Calculated properties

HSE06 gives a (100)-oriented film of RuIr₂Co (thickness ≈ 8 Å, indexed as {110} in the underlying tetragonal cell) a density of states within about 0.2 eV of the Fermi energy of 0.639 states/eV per atom, a spin polarization near E_F of -17.91 % and a largest on-site spin moment of 2.343 μ_B.
r2SCAN gives a neutral vacant O site (Va_O) in Sr₂TiOsO₆ (space group Fm-3m) (40-atom simulation cell) a density of states within about 0.4 eV of the Fermi energy of 0.503 states/eV per atom.
r2SCAN predicts that a neutral La-on-Cu antisite (La_Cu) in LaY₂Cu₂Al₇ (space group C2/m) (36-atom cell, μ_i = μ_i(pure element)) has a formation energy of 3.3 eV.
r2SCAN predicts that Ta5Nb7 (space group Cmmm) has a density of states within about 0.4 eV of the Fermi energy of 1.336 states/eV per atom.
HSE06 predicts that Zr substituting for V in Nb2VMo (space group F-43m) (1 in 8) has an energy of substitution of 0.7 eV.
HSE06 predicts that a neutral Ru-on-Ge antisite (Ru_Ge) (8-fold site) in Ru₃PtNi₃Ge₄ (space group P3m1) (33-atom simulation cell) has a density of states within about 0.4 eV of the Fermi energy of 0.521 states/eV per atom.
HSE06 gives Sn substituting for In in Mg7In (space group Fm-3m) (1 in 8) a density of states within about 0.4 eV of the Fermi energy of 0.364 states/eV per atom.
HSE06 predicts that the (11-20) Zn₂In₂O₅ surface (space group R3m) (3.4 Å slab) has a surface energy σ of 0.8 J m-2.
r2SCAN predicts that SrLaPd₂As₂ (space group Imm2) has a density of states within about 0.4 eV of the Fermi energy of 0.323 states/eV per atom, an isotropic shear modulus μ (Hill approximation) of 37.76 GPa, an E_VRH of 98.69 GPa, a ν (Hill average) of 0.307, a polycrystalline P-wave velocity of 4.368 km/s and a transverse sound velocity v_t of the polycrystalline aggregate of 2.306 km/s.
r2SCAN predicts that Y2Ni3B6 (space group Cmmm) has a formation energy of -0.6 eV atom⁻¹.
r2SCAN gives the (11-20) Hf₂InN surface (space group R3m) (8.0 Å slab) a density of states within about 0.2 eV of the Fermi energy of 0.615 states/eV per atom.
PET-MAD-S 1.6 (machine-learned potential) predicts that Pd₈Sn₃Pb (space group Pm) has a transverse sound velocity v_t of the polycrystalline aggregate of 1.470 km/s and a Debye temperature from elastic constants of 192.1 K.
SevenNet-0 (machine-learned potential) gives AcCuF₆ (space group R-3m) a bulk elastic modulus of 100 GPa.
r2SCAN predicts that the (100) ZrNi₂Si₂ surface (space group P4/nmm) (5.7 Å slab) has a ⟨d_NN⟩ of 2.354 Å, a separation of the film's two opposite outermost atomic planes of 4.306 Å and a minimum interatomic distance of 2.214 Å.
r2SCAN gives O substituting for N in Ba2RuZnN (space group P4/mmm) (1 in 6) a cell parameter a of 5.725 Å, a cell length c of 3.826 Å, a mean distance between the dopant and its 2 nearest neighbours of 2.018 Å and a change in cell volume per atom of -0.335 %.
LAK gives anatase titanium dioxide (space group I4₁/amd) (remark: doubtful: it includes the strain energy of another functional's geometry) a formation energy of -3.4 eV atom⁻¹. Experiment gives TiO2 (I41/amd) a formation enthalpy of -935 kJ/mol (anatase, 298 K).
HSE06 gives the (101) surface of Sc8InS4 (space group I4/m) (10.3 Å film) an E_vac − E_F of 3.3 eV.
PBEsol predicts that the (010) Pd₆NiAl₂ surface (space group Fmmm) (10.3 Å slab) has a density of states within about 0.2 eV of the Fermi energy of 0.729 states/eV per atom.
r2SCAN gives MgAu₇Al₂ (space group I4/mmm) a density of states within about 0.2 eV of the Fermi energy of 0.275 states/eV per atom.
AM05 gives substitutional Pb on the Ga site (Pb_Ga) (site 3 of 3) in Ga₃AlAs₂Sb₂ (space group Pm) (1/12 substitution) a calculated energy of the lowest unoccupied state relative to the highest occupied state of 0.000 eV.
HSE06 gives the (100) ScAlGe surface (space group P4/nmm) (11.6 Å slab) a density of states within about 0.2 eV of the Fermi energy of 0.442 states/eV per atom.
r²SCAN+D3(BJ)-ATM gives a sheet of La2GeI2 (space group R-3m) (2 layers) a calculated bandgap of 0.6 eV.
SevenNet-l3i5 (machine-learned potential) predicts that Ta₄CoSi (space group P4/mcc) has a formation energy of -0.4 eV atom⁻¹.
PBEsol gives Sc8SeS5 (space group Immm) a density of states within about 0.4 eV of the Fermi energy of 0.553 states/eV per atom and a mixing energy relative to Sc₄S₃ and Sc₄Se₃ in the Cmmm structure of 2.577 meV atom⁻¹.
HSE06 predicts that substitutional Pd on the Ge site (Pd_Ge) in bismuth germanate (Bi₄Ge₃O₁₂) (space group I-43d) (1/6 substitution) has a calculated energy of the lowest unoccupied state relative to the highest occupied state of 1.473 eV, a net spin magnetisation per cell of 2 μ_B and a largest on-site spin moment of 0.743 μ_B.
PBEsol gives the (001) Sr₃Cu₂Ge₃ surface (space group Cmcm) (7.9 Å slab) a density of states within about 0.2 eV of the Fermi energy of 0.943 states/eV per atom.
LDA gives the (110) MgPdAuZn surface (space group F-43m) (11.1 Å slab) (remark: doubtful: it includes the strain energy of another functional's geometry) a surface energy σ of 1.2 J m-2.
HSE06 predicts that the (001) VSiO₃ surface (space group C2/c) (9.9 Å slab) (remark: not the ground state) has an ionization energy of 4.4 eV.
HSE06 predicts that substitutional In on the Fe site (In_Fe) in Rb₂FeSe₂O₆ (space group R-3m) (1/4 substitution) (remark: doubtful: it includes the strain energy of another functional's geometry) has an energy of substitution of 2.7 eV.
MGGAC gives substitutional Br on the C site (Br_C) in AgNCO (space group P2₁/m) (1/8 substitution) a net spin magnetisation per cell of 1.003 μ_B and a largest on-site spin moment of 0.319 μ_B.
GAM predicts that Sc₈SnBi₃ (space group I4mm) (remark: doubtful: it includes the strain energy of another functional's geometry) has a formation energy of -0.3 eV atom⁻¹.
r2SCAN predicts that I substituting for Cl (site 1 of 2) in Cs2NiBrCl5 (space group I4mm) (5% I) (remark: doubtful) has a reflectivity at 589 nm of 8.065 % and a refractive index at 589 nm of 1.433.